r²SCAN with semicore states run on amorphous Ga-Zn oxide (Ga:Zn = 2:1), O atom (bonded to 2 Ga and 1 Zn at 1.83 to 2.01 Å) (the higher in coupling of 2 such), defect-free, quenched sample 8 (remark: such values missed their lab check; a learned potential made the glass) finished: NQCC C_Q for ¹⁷O = 5.96 MHz
DD-r²SCAN run on zinc-blende GaAs [F-43m], B on Ga's site next to a vacancy of As, net spin 0 μB at charge +3 and 1 μB at charge +2 (remark: one charge is never the lowest (negative U)) finished: (3+/2+) triple donor level above the valence band = 0.28 eV, (3+/2+) triple donor level below the conduction band = 1.07 eV
HSE run on rutile TiO2 [P42/mnm], Mg on Ti's site next to interstitial H, charge 0, spin 1/2, about C1 symmetry (remark: this charge is never the stable one) finished: spin population summed over all H atoms = 0.00 electrons, spin population summed over all Mg atoms = 0.00 electrons, spin population summed over all O atoms = 1.05 electrons, spin population summed over all Ti atoms = -0.05 electrons
HSE run on Ga vacancy near the pseudomorphic Al0.25Ga0.75N/GaN(0001) interface, 6.2 Å into the GaN from interface 1, the Ga face, (0001), of GaN against Al0.25Ga0.75N, at a site bonded to 4 N, Fermi level at the VBM of GaN, against α-Ga (remark: one site in one model; a broken-symmetry spin state; a hybrid's energy for a metal is a doubtful reference; not checked against measurements) finished: ΔEf, charge state +1 = 7.14 eV
r²SCAN+rVV10 run on Cl/Ge(110), neutral As atom on Ge's site, 1.36 nm² cell (remark: includes the strain of a crowded layer; its electronic state is in doubt) finished: average As–host bond length for As in the third atomic layer = 2.50 Å
r²SCAN on HSE06 geometries run on AlN, Ga_Al–H_i center, charge 0, spin 1/2, about Cs symmetry, nucleus: Ga with 4 N at 1.94 to 1.95 Å, part of the defect, 2.46 Å from the atom with the most spin (remark: this charge is never the stable one; the sign means little, as η is near 1) finished: CQ(⁶⁹Ga) = -3.17 MHz
r²SCAN ΔSCF on r²SCAN+rVV10 geometries run on fluorinated monoclinic HfO2(001) with 7.6 × 10¹⁴ bridging F atoms/cm², N atom (bonded to 2 C, and to Hf of the surface) of intact adsorbed pyridine, coverage 0.95 per nm² (remark: not checked against measurements; one of several forms of this termination; the surface is metastable, as it has a lower form) finished: N 1s binding energy shift referenced to N bonded to 2 C in gaseous C5H5N = 0.99 eV, initial-state part of the N 1s shift (relative to N bonded to 2 C in gaseous pyridine) = 2.35 eV, final-state (screening) part of the N 1s shift (relative to N bonded to 2 C in gaseous pyridine) = -1.36 eV
r²SCAN run on regular O atom near the interface of SiO2 on Si0.75Ge0.25(001) strained to Si, 0.5 Å into the amorphous SiO2 from interface 1, total charge +1, reaction: H in a bond of the channel → H on the interface's O (remark: one path at one site in one model; not checked against measurements) finished: Ea,rev = 1.25 eV
HSE run on monoclinic ZrO2 [P21/c], Ga on Zr's site, charge +2, spin 3/2, about C1 symmetry, nucleus: O with 1 Ga at 1.92 Å and 3 Zr at 2.22 to 2.47 Å, 3.25 Å from the atom with the most spin (remark: a lower, rearranged state exists) finished: smallest-magnitude principal value of the ¹⁷O hyperfine tensor = 0.12 MHz, ¹⁷O principal hyperfine coupling constant (middle by magnitude) = -0.18 MHz, ¹⁷O A-tensor eigenvalue of largest magnitude = -8.71 MHz, core contribution to the ¹⁷O Fermi contact term = 2.42 MHz
HISS + transition-state theory with a kT/h prefactor run on near-interfacial As DB backed by one Al and two Ga in the Al2O3/GaAs(001) heterostructure (As-terminated substrate), 1.0 Å into the GaAs from interface 2, the lower As-terminated (001) face of GaAs against Al2O3, total charge +1, reaction: among the atoms of As-H, a step that breaks As-H and forms As-H and As-As (remark: one path at one site in one model; a more direct path may be much lower; the atom ends bonded to another, not bare; not checked against measurements) finished: log10 of the reverse-reaction rate per second with zero-point vibrational energy correction, 125 °C = -7.0, log10 of the reverse-reaction rate per second with zero-point vibrational energy correction, 400 °C = 1.4
r²SCAN+rVV10 run on a free-standing (110) film of 6 cation layers cut from rutile (P42/mnm) GeO2, 2×1 cell, bare, doped with 2 Y for Ge and 1 O vacancy per 36 Å² cell, dopants in the outermost cation layer (remark: not checked against measurements) finished: mean change on doping in the bond vectors of cation layer 1, counted from the face near the dopants = 1.14 Å, mean change on doping in the bond vectors of cation layer 2, counted from the face near the dopants = 0.18 Å, mean change on doping in the bond vectors of cation layer 3, counted from the face near the dopants = 0.04 Å, mean change on doping in the bond vectors of cation layer 4, counted from the face near the dopants = 0.01 Å, mean change on doping in the bond vectors of cation layer 5, counted from the face near the dopants = 0.01 Å, mean change on doping in the bond vectors of cation layer 6, counted from the face near the dopants = 0.00 Å
RPBE run on Ge, C_Ge–N_Ge center, at the measured lattice, charge -3, C1 symmetry, local vibrational mode: the 3rd highest of 5, mainly a stretch of Ge-N finished: harmonic wavenumber for a supercell of 64 lattice sites with single-k-point sampling = 486 1/cm
ωB97X-D3(BJ) run on product complex of the gas-phase protolysis Ru(CH3)Cp(CO)2 + HI → Ru(CH3)I(CO)2 + CpH, singlet finished: scissile Ru–C bond distance = 2.17 Å, Mayer bond index of the Ru-C bond that the reaction cleaves = 2.06, scissile H–I bond distance = 2.74 Å, Mayer bond index of the H-I bond that the reaction cleaves = 0.00, Ru–I separation for the bond created by the reaction = 2.74 Å, Ru-I MBO (bond formed on reaction) = 0.82
r²SCAN+rVV10 run on Nb_5 cluster on monolayer MoTe2, lowest heaped or upright form finished: minimum intra-cluster Nb-Nb bond length = 2.34 Å, closest contact with a surface Te atom = 2.74 Å, net atomic charge summed over the cluster, Bader method = 1.40 e, cluster-projected net spin moment, Hirshfeld scheme = 0.0 μB, adhesion energy from a single-point free-cluster reference at the supported geometry (positive if bound) = 4.56 eV
rev-vdW-DF2 run on Rh(acac)(CO)2 adsorbed on Si-precovered Rh(211) (4.5 Si/nm²), 1.78 nm² cell, acac: acetylacetonate finished: nearest-neighbour Rh_ads–Si_surf distance = 2.37 Å, shortest bond between an Rh atom of the adsorbate and an Rh atom of the surface = 2.67 Å, nearest-neighbour C_ads–Rh_surf distance = 2.02 Å, nearest-neighbour O_ads–Si_surf distance = 1.69 Å, nearest-neighbour O_ads–Rh_surf distance = 2.05 Å, length of the longest C-C bond within the adsorbed species = 1.52 Å
r²SCAN ΔSCF on r²SCAN+rVV10 geometries run on bare Ag(111), surface Ag atom (bonded to H and 9 Ag; 0.1 Å above the adsorbate-free surface's top heavy atom; one of 2 alike) beside the adsorbed product of the step N2H4 → NHNH2* + H* (N2H4 dissociates at a bond to H), coverage 0.87 per nm² (remark: the product may have lower forms) finished: Ag 3d5/2 core-level binding energy relative to EF (calibrated against one experimental peak) = 368.23 eV, EB(Ag 3d5/2) − EB(substrate Ag 3d5/2) = -0.08 eV, initial-state Ag 3d5/2 chemical shift referenced to the substrate signal = -0.10 eV, relaxation contribution to the Ag 3d5/2 chemical shift with respect to the substrate peak = 0.02 eV